Computed values

Compound  Method  Hole barrier from the film into the substrate [eV]  Electron barrier from the substrate into the film [eV]
cubic BaZrO₃(110) with an orthorhombic CsS(101) overlayer  r²SCAN+rVV10 with HSE06 band edges  0.862  -1.11